VPdPt (Pmmm), m/n superlattice, m = 1, n = 1
functional: PBEsol
formation energy per atom: -0.45 eV per atom

Hf6MnInBi (P-6)
functional: r2SCAN
formation energy per atom: -0.16 eV per atom

MoAl5 (P6322)
functional: HSE06
formation energy per atom: -0.28 eV per atom

TaVNi6 (P21/m), m/n superlattice, m = 2, n = 2
functional: TM
remark: doubtful: it includes the strain energy of another functional's geometry
formation energy per atom: -0.28 eV per atom

CoCuAuNi2 (Pmn21), 2 + 2 superlattice
functional: r2SCAN
remark: doubtful
formation energy per atom: 0.12 eV per atom

Hf2Ru2SiGe (P-6m2), m/n superlattice, m = 2, n = 2
functional: MS-B86bl
formation energy per atom: -0.65 eV per atom

AgAlS2 (P3m1)
functional: r2SCAN
formation energy per atom: -0.86 eV per atom

Rb2K2ZnCdPbSn (Cm), m/n superlattice, m = 2, n = 2
functional: PET-MAD-S 1.6 (machine-learned potential)
formation energy per atom: -0.25 eV per atom